| formula | space group | system | method | remark | result | experimental value |
|---|---|---|---|---|---|---|
| GeSc2Se2Te2 | - | sheet | GGA-PBE | doubtful | valence band maximum below the vacuum level 5.4 eV | - |
| NaMnAs | P4/nmm | shear strain of +6.75% between the [110] and [001] directions | GGA-PBE | - | calculated E_gap 0.3 eV | - |
| W2Mo2Se7Te | P3m1 | -1.5% (0001) biaxial strain | PBE+D3(BJ) | - | length of lattice vector a 3.255 Å; lattice constant c 25.93 Å; ρ_calc 8.651 g/cc; average nearest-neighbour interatomic distance 2.540 Å; min. Mo–1NN distance 2.514 Å; longest Mo bond length in the first coordination shell 2.695 Å | - |
| Ti2YScO6 | P3m1 | - | GGA-PBE | - | enthalpy of formation -3.0 eV/atom | - |
| In8Se7S | P3m1 | +2.25% shear strain between [11-20] and [0001] | DFT-LDA | doubtful: the gap is so narrow that the bands may be crossed or inverted | calculated E_gap 0.1 eV | - |
| VN | P63mc | under an applied pressure of 8 GPa | CHGNet 0.3.0 (machine-learned potential) | doubtful: it relaxed to a cell whose proportions differ from the given one's by over 8% | lowest Γ-point phonon frequency excluding acoustic modes (imaginary reported as negative) 68.47 cm-1 | - |
| Ga2Al2PAs3 | P-4m2 | +1% biaxial strain in the (001) plane, other dimensions held | r2SCAN+D3(BJ)-ATM | - | calculated E_gap 1.6 eV | - |
| WZrSTe3 | P3m1 | - | rVV10 | - | enthalpy of formation -0.4 eV/atom | - |
| CsLiTa2O6 | Amm2 | - | HSE06@PBE | - | calculated Eg^dir 4.973 eV | - |
| ordered Sn0.25Ge0.75Se | Pm | (001) in-plane biaxial strain of +3%, no out-of-plane cell relaxation | rev-vdW-DF2 | - | calculated Eg^dir 0.854 eV | - |
| ordered InSe0.5S0.5 | P-6m2 | - | PBE+D3(BJ) | without LO-TO splitting | ω_max(Γ) 272 cm-1 | - |
| GeCSi10 | Cm | shear strain of +2.25% between the [010] and [001] directions | PET-MAD-S 1.6 (machine-learned potential) | - | strain energy per atom 1.332 meV/atom; shear stress 1.021 GPa | - |
| TiNiSi2 | Pmn21 | - | r2SCAN meta-GGA | - | enthalpy of formation -0.5 eV/atom | - |
| NiSnCl6 | R3 | - | DFT-LDA | without LO-TO splitting | ω_max(Γ) 314 cm-1 | - |
| rock-salt TiN | Fm-3m | - | r2SCAN meta-GGA | - | c44 179.6 GPa; VRH Poisson's ratio 0.222; longitudinal sound speed in the polycrystalline material 10.23 km/s; polycrystalline shear wave velocity 6.116 km/s; Debye temperature from elastic wave velocities 952.2 K | C44 = 170 GPa (cubic), Poisson's ratio = 0.19 (polycrystal, 298 K), longitudinal speed of sound = 9.4 km/s (Brillouin scattering), transverse speed of sound = 5.72 km/s (Brillouin scattering), Debye temperature = 636 K (rock-salt (B1)) |
| GeSb2Te4 | R-3m | -1% (0001) biaxial strain | WC | - | strain energy per atom 1.347 meV/atom; direction-averaged in-plane stress σip (positive for tension) -0.721 GPa | - |
| Ge2Si2C | R3m | (0001) in-plane biaxial strain of -3%, no out-of-plane cell relaxation | GGA-PBEsol | - | calculated E_gap 0.0 eV | - |
| ordered Mg0.5Zn0.5Se | P3m1 | - | GGA-PBE | - | enthalpy of formation -1.0 eV/atom | - |
| Ge2SiN4 | R3m | -1.5% biaxial strain in the (0001) plane | PBE+D3 | - | electron effective mass m* 0.36 m0 | - |
| Ge3As4 | I-43d | - | SevenNet-l3i5+D3(BJ) (machine-learned potential) | without LO-TO splitting | ω_max(Γ) 234 cm-1 | - |
| Hf4PtSi3 | Pm | - | MACE-MPA-0 (machine-learned potential) | - | enthalpy of formation -0.9 eV/atom | - |
| Sn2SSeTe2 | P3m1 | - | rev-vdW-DF2 | - | V/N 28 A^3/atom | - |
| ordered Zr0.5Ti0.5N | Cmmm | -1% (010) biaxial strain | PET-MAD-S 1.6 (machine-learned potential) | - | V/N 11 A^3/atom | - |
| cubic Mg2Ge | - | under an applied pressure of 0.5 GPa | DFT-LDA | doubtful: the gap is so narrow that the bands may be crossed or inverted | calculated Eg^dir 1.041 eV | Mg2Ge (fluorite, Fm-3m) at ambient pressure: smallest direct gap = 1.6 eV (Γ15 to Γ1 transition, from optical spectra) |